Calculated properties

When the (100) surface of SrRh2SiAs (space group I4mm) (4.1 Å film) is calculated with r²SCAN, the average nearest-neighbour interatomic distance is 2.472 Å, the height difference between the highest and lowest nuclei in the film is 2.581 Å and the shortest interatomic distance is 2.299 Å.